Compound; Space group; Case; Theory; Result
FeCoAs2; Pmn21; (101) surface; PET-MAD, on a structure that it relaxed and DFT didn't; "MLIP adsorption energy E_ads of H at the MLIP-relaxed geometry -0.28 eV; MLIP adsorption energy E_ads of S at the MLIP-relaxed geometry -0.66 eV; adsorption energy of H relative to that of S from a machine-learned potential (structures relaxed with the same potential) 0.38 eV"
Cu3Se2(0 0 1) surface; P-42_1m, #113; -; learned potential, on a structure that it relaxed and DFT didn't; "MLIP adsorption energy E_ads of H at the MLIP-relaxed geometry 0.29 eV; CH3 adsorption energy from relaxation with a machine-learned potential 0.78 eV; adsorption energy difference E_ads(H) − E_ads(CH3) from MLIP relaxations -0.50 eV"
NdNiSb(10-12) surface; P6_3/mmc, #194; -; PET-MAD, on a structure that it relaxed and DFT didn't; "MLIP adsorption energy E_ads of H at the MLIP-relaxed geometry -0.93 eV; MLIP adsorption energy E_ads of C at the MLIP-relaxed geometry 1.95 eV; CH3 adsorption energy from relaxation with a machine-learned potential -0.24 eV"
D022 VNi3(1 1 2) surface; -; -; learned potential, on a structure that it relaxed and DFT didn't; "MLIP adsorption energy E_ads of H at the MLIP-relaxed geometry -0.67 eV; OH adsorption energy from relaxation with a machine-learned potential -0.93 eV; adsorption energy difference E_ads(H) − E_ads(OH) from MLIP relaxations 0.26 eV"